crystal	case	functional	remark	oxygen-17 quadrupolar coupling C_Q [MHz]	ηQ
amorphous InGaZnO4 of low density (4.75 g/cm³)	O atom (bonded to 1 In, 1 Ga and 1 Zn at 1.87 to 2.20 Å), defect-free, quenched sample 7	DFT-r2SCAN	such values missed their lab check; a learned potential made the glass	-2.90	0.78